With r2SCAN + SOC, we obtain for C16H17NO4 (No. 4) a SOC-induced valence-band spin splitting of 0.00 meV and a conduction-band spin splitting Δ_c of 0.00 meV.
With DFT (r2SCAN), we obtain for Sc2Cu3 (Fdd2) an imaginary dielectric function ε_2 (interband only) at 3 eV of 9.3 and an imaginary dielectric function ε_2 (interband only) at 5 eV of 6.7.
Calculations on AlB2-type niobium diboride with DFT (r2SCAN) yield a niobium 4d occupation number per atom of 4.1, an E_F-referenced center of mass of the occupied Nb 4d partial DOS of -4.56 eV, a boron 2p occupation number per atom of 2.5 and an E_F-referenced center of mass of the occupied B 2p partial DOS of -6.24 eV.
Calculations on LaTa4Ge2 (No. 65) with DFT (r2SCAN) yield an average Bader volume of La of 21.4 Å^3, an average Bader volume of Ta of 18.5 Å^3 and an average Bader volume of Ge of 22.0 Å^3.
Calculations on CaNiCuP2 (I-4m2) with DFT (r2SCAN) yield an average interband dielectric loss factor ε″ over the 800–2500 nm band of 12.
Calculations on BiZrO4 (No. 2) with DFT (r2SCAN) yield a CBM effective mass of 1.10 m0.
With DFT (r2SCAN), we obtain for SrCaMg2In2 (No. 164) a ρλ along the worst axis of 25.0 ×10⁻¹⁶ Ω m².
With r2SCAN+rVV10 shifted to the HSE06 gap, we obtain for CsTcHBr6 (No. 2) a theoretical absorption threshold measured from the band-gap energy of 0.06 eV, a photon energy hν at the 10 per micron onset of direct absorption of 2.82 eV, an α at 589 nm (direct transitions only) of 0.00 per μm and an ideal solar cell efficiency η (thickness L = 0.5 μm, direct absorption) of 11.6 %.